First-principles data

monoclinic WP<sub>2</sub>, substitutional vanadium impurity at the W site, dopant: V, 16.7%; HSE06 hybrid DFT; density of electronic states g(E) within roughly 0.4 eV on either side of the Fermi level: 0.288 states/eV per atom
Pb4Se3Te in Cmmm, neutral Se vacancy (site 2 of 2), 32-atom cell, from the pure elements; r2SCAN meta-GGA; ΔE<sub>f</sub>: 2.7 eV